First-principles data

formula, space group, functional, remark, excess enthalpy over a mechanical mixture of P63/mmc TiO2 and P63/mmc SnO2 [meV/atom]
Sn3TiO8, P3m1, rigid-ion Morse (force field), doubtful: the cell and its end members may not have kept one structure, 5.330
SnTiO4, P63mc, LDA+U, doubtful: it includes the strain energy of another functional's geometry, -33.03